Calculated properties

tetragonal P42/nmc ZrO₂ with Te substituting 12.5% of the cations, stress-free, one quasi-random Zr28Te4O64 cell
functional: r2SCAN+rVV10
Bader charge of Te (average): 2.47 e
Bader charge of Zr (average): 2.69 e
Bader charge of O (average): -1.33 e